rhenium [P63/mmc, no. 194], freestanding 2.9 nm (0001) film, 13 atomic layers | r²SCAN (remark: not checked against measurements) | E − E_bulk per atom at 0 K: 0.174 eV atom⁻¹ | excess energy per unit nominal surface area at 0 K: 2.76 J m-2
diplatinum silicide [I4/mmm, no. 139], freestanding 1.89 nm (001) film, 13 atomic layers, both faces Si-terminated | RPBE on rescaled r²SCAN geometries (remark: not checked against measurements) | energy per atom relative to the bulk crystal at 0 K (excess atoms referenced to diamond-structure Si): 0.085 eV atom⁻¹ | excess energy normalized by nominal surface area (T = 0 K, extra atoms referred to diamond-phase Si): 0.81 J m-2
Ti [P63/mmc], free-standing 1.78 nm thick (10-11) film, 16 atomic layers, both faces Ti-terminated and cut 0.37 Å above the next layer | PBEsol on rescaled r²SCAN geometries (remark: not checked against measurements) | E − E_bulk per atom at 0 K: 0.251 eV atom⁻¹ | excess energy per unit nominal surface area at 0 K: 2.12 J m-2
gold dialuminide [Fm-3m, no. 225], free-standing [110] NW (diameter 0.77 nm), 11 atoms per repeat, as Al7Au4 | PBEsol on rescaled r²SCAN geometries (remark: not checked against measurements) | E − E_bulk per atom (0 K, μ of excess atoms set to that of metallic Au): 0.752 eV atom⁻¹ | surface energy per nominal area at 0 K (excess atoms referenced to Au metal): 1.29 J m-2
Al3Ru2 [I4/mmm, no. 139], freestanding 1.86 nm (101) film, 31 atomic layers, both faces Al-terminated and cut 0.58 Å above the next Al layer | PBEsol on rescaled r²SCAN geometries (remark: not checked against measurements) | E − E_bulk per atom (0 K, μ of excess atoms set to that of metallic Al): 0.169 eV atom⁻¹ | surface energy per nominal area at 0 K (excess atoms referenced to Al metal): 1.87 J m-2